Computed values

1. reaction H2O + GaCl2(PH2)(H2O) → PH3 + GaCl2(OH)(H2O) in aqueous solution, 1 M undissociated species in pure water, implicit solvent only: r2SCAN-D4/SMD//B3LYP-D4 (remark: checked against only a few measurements) ΔG at 25 °C -11.4 kJ/mol